[PET-OMat-S (machine-learned potential)] titanium orthosilicate (TiSiO4) [I-4m2], uniaxially strained by +2.4% along [110]: V/N = 10.4 A^3/atom